Compound	Space group	Case	Method	Remark	EA [eV]
PdCuBr6	C2/m, #12	2D form, number of layers: 2	r²SCAN+rVV10	-	6.11
MgCd3SeTe3 (11-20) surface	P3m1, #156	9.0-Å-thick slab	r2SCAN	-	3.71
Bi3SbGa2Te9	Cm, #8	2D form, 1-layer	HSE06	doubtful	4.51
Li4SSe (101) surface	P4/mmm, #123	10.0-Å-thick slab	LDA	-	1.54
Sn2S3	-	neutral Sn_{S} (3-fold site) in a sheet, calculated in a cell of 30 atoms	r2SCAN	doubtful	5.20
ZnTa2O6 (001) surface	P42/mnm, #136	13.7-Å-thick slab	AM05	-	4.58
Mo3S5Te	-	2D form	HSE06	doubtful	3.50
Ga3Al3Sb2PAs3 (010) surface	Cm, #8	12.3-Å-thick slab	PBEsol+D3	-	4.02